Computed values

formula & space group & theory & net magnetic moment [μB/atom] & measured \\
\hline
Mg6Cu16Si7-type Ge$_{7}$Nb$_{6}$Ni$_{16}$ & - & r2SCAN & 0.00 & - \\
orthorhombic molybdenum nickel boride & - & r2SCAN & 0.00 & - \\
TaSbO4 & C2/c & r²SCAN+D4 & 0.00 & - \\
Ag$_{3}$Al$_{9}$Cu & No. 107 & r²SCAN+rVV10 & 0.00 & - \\
NNbO$_{7}$Te & No. 5 & r²SCAN+D4 & 0.00 & - \\
B$_{2}$K$_{3}$O$_{6}$Y & No. 58 & r2SCAN & 0.00 & - \\
AlO$_{2}$Tl & No. 227 & HSE06 & 0.00 & - \\
AcGaO$_{6}$Te & No. 149 & r2SCAN & 0.00 & - \\
AsBe$_{2}$Li$_{2}$Sb & No. 156 & r2SCAN & 0.00 & - \\
Li$_{2}$NiPb & No. 216 & r2SCAN & 0.00 & - \\
LuN$_{6}$ & No. 176 & r2SCAN & 0.00 & - \\
Fe3Si & Fm-3m & r2SCAN & 1.64 & saturation moment per atom = 1.2 μB (DO3, extrapolated to 0 K) \\
BrClF$_{2}$Pb$_{2}$ & No. 129 & r²SCAN+rVV10 & 0.00 & - \\
BCdLiS$_{3}$ & No. 144 & r2SCAN & 0.00 & - \\
AsCaMg$_{2}$N & No. 123 & r2SCAN & 0.00 & - \\
glaserite-type K$_{3}$LuO$_{8}$V$_{2}$ & - & r2SCAN & 0.00 & - \\